Calculated properties

Al₂InGaO₆ (space group No. 146), +1.6% uniaxial strain along [11-20], other dimensions held; PBEsol; E_strain 2.731 meV per atom; uniaxial stress (tension positive) 6.071 GPa
InGa₃TeSe₃ (space group No. 156), -1.5% biaxial strain in the (0001) plane; r2SCAN+rVV10 (remark: without LO-TO splitting); maximum zone-center phonon frequency (no LO-TO splitting) 303 cm⁻¹
AlBP₂ (space group No. 187); rev-vdW-DF2; volume 20.4 Å3/atom
Ba3ZrTi2O9 (space group Pmm2), -1% uniaxial strain along [001]; PBEsol; E_strain 0.805 meV per atom; uniaxial stress (tension positive) -1.699 GPa
In₃Se₂S (space group No. 8); r2SCAN+rVV10; calculated minimum direct band gap 0.826 eV
InAlB2Sb4 (space group Cm), -3% biaxial strain in the (001) plane, other dimensions held; PBEsol; nearest-neighbor distance averaged over all atoms 2.358 Å; min. Sb–1NN distance 2.229 Å; longest Sb bond length in the first coordination shell 2.657 Å
TiSiO₄ (space group No. 65), on the lattice of GeSiO4; HSE03; calculated minimum direct band gap 2.368 eV
La₂FeAlO₆ (space group No. 148), +1.6% biaxial strain in the (0001) plane; PBE+U; net magnetic moment μ 0.50 μB/atom
TiSiC₂ (space group No. 156); rSCAN; m_e* 0.75 m_0
cubic perovskite CaZrO₃, on the lattice of SrZrO3; PBEsol; calculated VBM–CBM gap 3.23 eV
HfSi₇C₈ (space group No. 156); PBE; calculated minimum direct band gap 1.053 eV
Ti₄Mo₄C₅ (space group No. 8), +2% biaxial strain in the (010) plane; PBE; average DOS within approximately ±0.4 eV of the Fermi level 0.540 states/eV per atom; E_strain 12.71 meV per atom; avg. in-plane stress (+ = tension) 8.202 GPa